Crystal & Symmetry & Method & Result \\
\hline
monoclinic CuScSnTe$_{3}$ & C2/m, No. 12 & r2SCAN+rVV10 & Sn 5p PDOS per atom integrated over occupied states 1.9; Te 5s PDOS per atom integrated over occupied states 1.8; VBM-referenced center of mass of the occupied Te 5s partial DOS -11.69 eV; Te 5p PDOS per atom integrated over occupied states 4.6; VBM-referenced center of mass of the occupied Te 5p partial DOS -3.16 eV \\
trigonal AcCrUO$_{6}$ & P-31c, No. 163 & r2SCAN+U & average volume per atom 15.1 Å³/atom \\
HfMnAl2 & Cmcm & DFT-r2SCAN & unsigned on-site spin magnetic moment (Hf, w/ SOC) 0.19 μ_B; unsigned on-site spin magnetic moment (Mn, w/ SOC) 3.11 μ_B; net spin magnetisation including spin-orbit coupling 2.81 μB per formula unit \\
monoclinic C$_{19}$H$_{10}$ClNO$_{4}$ & Cc, No. 9 & r2SCAN + SOC & valence-band spin-splitting energy 0.00 meV; conduction-band spin splitting 0.00 meV \\
monoclinic Li$_{3}$CdGa & P2$_{1}$/m, No. 11 & DFT-r2SCAN & Fermi-level DOS projected onto Cd 4d orbitals (per eV per Cd atom) 0.005; Fermi-level DOS projected onto Ga 4s orbitals (per eV per Ga atom) 0.040; Fermi-level DOS projected onto Ga 4p orbitals (per eV per Ga atom) 0.41 \\
triclinic C$_{30}$H$_{32}$N$_{2}$O$_{2}$S$_{2}$Si$_{2}$ & P-1, No. 2 & DFT-HSE06 & calculated minimum direct band gap 2.44 eV; bandgap calculated with spin–orbit coupling (SOC) 2.44 eV \\
monoclinic Co$_{3}$PdSe$_{8}$ & C2/m, No. 12 & r2SCAN+rVV10 & volume-normalized absorption cross section of a small nanosphere in water (400–700 nm) 16 μm²/μm³; volume-normalized absorption cross section of a small nanosphere in water (700–1350 nm) 5.7 μm²/μm³ \\
Er2CuGe4O12 & P-1 & r2SCAN+U & average QTAIM atomic volume of Er 12.8 Å3; average QTAIM atomic volume of Cu 10.5 Å3; average QTAIM atomic volume of Ge 7.8 Å3; average QTAIM atomic volume of O 15.0 Å3 \\
orthorhombic La$_{2}$InTe & Cmcm, No. 63 & r2SCAN+rVV10 & C$_{44}$ 17.2 GPa; C$_{55}$ 61.9 GPa; C$_{66}$ 18.7 GPa \\
trigonal SrMg$_{5}$Bi$_{4}$ & P-3m1, No. 164 & r2SCAN+rVV10 shifted to the HSE06 gap & refractive index in the long-wavelength limit 3.58; ε$_{∞}$ 12.8; index of refraction n for 589 nm light 4.42; Δn(λ → ∞) 0.142; birefringence Δn at 589 nm 0.110; lowest photon energy with direct absorption coefficient α$_{dir}$ ≥ 1 μm⁻¹ 0.91 eV \\
Cs2OsH7 & C2/c & DFT-HSE06 & calculated minimum direct band gap 2.28 eV \\
orthorhombic Y$_{2}$FeIrO$_{7}$ & Imma, No. 74 & r2SCAN+U & logarithmic derivative of the magnetic moment with respect to volume 0.45; bulk modulus (K) 191 GPa \\
monoclinic BaAs$_{3}$ & C2/m, No. 12 & r2SCAN+rVV10 & C$_{11}$ 80.8 GPa; C$_{12}$ 27.4 GPa; C$_{13}$ 31.0 GPa; C$_{22}$ 80.1 GPa; C$_{23}$ 22.1 GPa; C$_{33}$ 64.3 GPa \\
orthorhombic La$_{4}$AgGeN & Cmcm, No. 63 & DFT-r2SCAN & principal component of the electric field gradient at the nitrogen site 2.38 ×10²¹ V/m²; asymmetry parameter η of the N EFG tensor 0.02; N quadrupolar coupling magnitude 1.18 MHz; N NQR frequency ν$_{NQR}$ (highest line) 0.890 MHz \\
orthorhombic Hf$_{3}$TiPt$_{2}$N & Immm, No. 71 & DFT-r2SCAN & ΔH$_{f}$ -1.23 eV per atom \\
triclinic MoP$_{4}$O$_{12}$ & P-1, No. 2 & r2SCAN+U shifted to the HSE06 gap & refractive index in the long-wavelength limit 1.73; ε$_{∞}$ 2.98; index of refraction n for 589 nm light 1.78; Δn(λ → ∞) 0.112; birefringence Δn at 589 nm 0.169; lowest photon energy with direct absorption coefficient α$_{dir}$ ≥ 1 μm⁻¹ 2.51 eV \\
rhombohedral CaBiO$_{3}$ & R3, No. 146 & DFT-r2SCAN & C$_{11}$ 195 GPa; C$_{12}$ 105 GPa; C$_{13}$ 62.6 GPa; C$_{33}$ 126 GPa; C$_{44}$ 50.1 GPa; C$_{14}$ 0.6 GPa \\
rhombohedral Pb$_{2}$YPaS$_{6}$ & R3, No. 146 & r2SCAN+rVV10 & average volume per atom 26.8 Å³/atom \\
rhombohedral GdAl$_{3}$ & R-3m, No. 166 & DFT-r2SCAN & magnetic moment per atom 0.00 μ_B/atom \\
Ca2N2Se & P-1 & DFT-r2SCAN & electron density-of-states effective mass 0.98 mₑ; conduction band effective density of states N$_{c}$ at 300 K 2.4e+19 cm⁻³; energy of the next same-spin conduction band above the lowest conduction band 0.31 eV; m$_{h}$* 1.9 mₑ; valence band DOS mass 2.1 mₑ; effective valence band density of states (300 K) 7.8e+19 cm⁻³ \\
tetragonal FeCo$_{4}$Ir$_{15}$ & P4/mmm, No. 123 & DFT-r2SCAN & NN Co–Ir separation 2.67 Å; NN Fe–Ir separation 2.68 Å \\
Sr2MgPd2 & C2/m & DFT-r2SCAN & Re ε$_{r}$ at 633 nm wavelength -6.0; imaginary part of the dielectric function at 633 nm 11 \\
Ba2MgBi2 & Ibam & r2SCAN+rVV10 & energy separation ΔE to the next valence band 0.00 eV \\
monoclinic In$_{3}$AsTe$_{3}$ & Cm, No. 8 & DFT-HSE06 & calculated minimum direct band gap 0.45 eV; bandgap calculated with spin–orbit coupling (SOC) 0.36 eV; calculated direct gap E$_{g}$,dir with spin-orbit coupling included 0.36 eV \\